Computed values

formula, symmetry, theory, remark, "E_mix (ref. V3Pd2 and Hf3Pd2, both I4/mmm) [meV per atom]"
orthorhombic Hf5VPd4, #65, r2SCAN meta-GGA, doubtful: the cell and its end members may not have kept one structure, -32.71